[r²SCAN] Ti₂MoCo intermetallic [Fm3̄m, no. 225]: density of states within about 0.4 eV of the Fermi level = 0.892 states/eV per atom
[HSE] MnBiO4, (110) film, about 8 Å thick (on the ordered crystal's own axes), with S for the outermost O: net moment = 0.33 μB/atom
[r²SCAN] hafnium zirconium molybdenum carbide HfZr₂MoC₄ [R3m, no. 160]: energy of formation = -0.81 eV/atom
[r2SCAN+rVV10] TaNi intermetallic [P6₃/mmc, no. 194], Ag_Ni, 1 out of 18: density of states within about 0.4 eV of the Fermi level = 1.010 states/eV per atom
[mBEEF] ZrTiMoPd intermetallic [F4̄3m, no. 216], (1 1 0) face, film 9.1 angstroms in thickness: density of states within about 0.2 eV of the Fermi level = 0.782 states/eV per atom
[PBE0] Pt₆Pd₆S₂₃Cl [Cm, no. 8]: largest spin moment on one atom = 0.251 μB
[LDA] ScAu₃ intermetallic [Pmmn, no. 59], (1 0 0) face, film 7.2 angstroms in thickness: work function = 4.78 eV
[vdW-DF-cx] SrMg6Ga2 [P4/mmm], Al substituting for Mg (site 1 of 3), 1 in 24: density of states within about 0.4 eV of the Fermi level = 0.391 states/eV per atom